First-principles data

PET-OMat-S (machine-learned potential) run on Ru2Rh2NiAl5 intermetallic in P4mm, #99, (110) surface plane, 6.3 Å thick layer finished: surface energy γ = 1.94 J/m²
HSE run on ScZrTiAl intermetallic in P4/nmm, #129, (100) surface plane, 8.3 Å thick layer (remark: doubtful: it includes the strain energy of another functional's geometry) finished: surface energy γ = 1.60 J/m²